DFT results

Calculations on the reaction MoO2(acac)2(g) + 1/2 N2O(g) → Mo(s) + 7/2 CH3CHO(g) + 3 CO(g) + 1/2 N2(g) (acac: acetylacetonate) with r2SCAN+rVV10//rev-vdW-DF2 (remark: this method missed its lab check, putting depositions too far uphill) yield an electronic contribution to the reaction energy of 6.04 eV, a reaction free energy ΔG(T = 200 °C, p_i = 1 bar for each gas) of 1.17 eV, a reaction free energy ΔG(T = 300 °C, p_i = 1 bar for each gas) of 0.26 eV and a reaction free energy ΔG(T = 400 °C, p_i = 1 bar for each gas) of -0.64 eV.
With r2SCAN+rVV10//rev-vdW-DF2, we obtain for the reaction Rh(cod)Cp(g) + 13 NH3(g) → Rh(s) + 13 HCN(g) + 43/2 H2(g) (cod: 1,5-cyclooctadiene) (remark: this method missed its lab check, putting depositions too far uphill) an electronic contribution to the reaction energy of 31.00 eV, a reaction free energy ΔG(T = 200 °C, p_i = 1 bar for each gas) of 12.65 eV, a reaction free energy ΔG(T = 300 °C, p_i = 1 bar for each gas) of 9.87 eV and a reaction free energy ΔG(T = 400 °C, p_i = 1 bar for each gas) of 7.03 eV.
With RPBE//rev-vdW-DF2, we obtain for the reaction Ru(CH3)Cp(CO)2(g) + (CH3)3CNH2(g) → Ru(s) + 9/2 C2H4(g) + HCN(g) + 2 CO(g) (remark: this method missed its lab check, putting depositions too far uphill) an electronic contribution to the reaction energy of 4.99 eV, a reaction free energy ΔG(T = 200 °C, p_i = 1 bar for each gas) of 0.38 eV, a reaction free energy ΔG(T = 300 °C, p_i = 1 bar for each gas) of -0.48 eV and a reaction free energy ΔG(T = 400 °C, p_i = 1 bar for each gas) of -1.32 eV.